Calculated properties

r²SCAN+D3(BJ) gives a 2D sheet of Sn3S2O4 an electron affinity of 4.4 eV.
PBE+D3(BJ) gives a neutral Se interstitial in β-InSe (P63/mmc) (under -4.5% of biaxial strain in the (0001) plane, 32-atom cell, In-rich) a defect formation energy of 1.2 eV.